r2SCAN on r2SCAN+rVV10 geometries predicts that adsorbed atomic S on adsorbate-free Ru(0001) (adsorption density 0.99 nm⁻²) has a work function after adsorption of 5.10 eV.
r2SCAN on r2SCAN+rVV10 geometries gives reacted InMe3 (split into CH3In (on Ir) and 2 × CH3 (on Ir)) on Ir(111), with a quarter layer of O in fcc hollows (2×2) (coverage 0.98 per nm²) (remark: other products may be lower) a work function after adsorption of 4.69 eV.
r2SCAN on r2SCAN+rVV10 geometries predicts that reacted H2S (split into S (on Mo) and 2 × H (on Mo)) on adsorbate-free Mo(110) (adsorption density 0.89 nm⁻²) (remark: other products may be lower) has a work function after adsorption of 4.69 eV.